According to r²SCAN-D4//ωB97X-D3(BJ), the gas-phase dissociative ionization e⁻ + SnMe(OH) → SnMe⁺ + OH + 2 e⁻ (remark: not checked against measurements) has a thermochemical threshold energy at 0 K of 10.75 eV. According to r²SCAN+rVV10, the reaction SiH4 → SiH3* + H* on dried amorphous SiO2, with strained, exposed Si and 1.4 free OH per nm² (1.45 nm² cell) (remark: one patch of a glass that a learned potential made; the slab has a lower form) has a length of the new H-Si bond in the product of 1.46 Å and a length of the new Si-O bond in the product of 1.64 Å.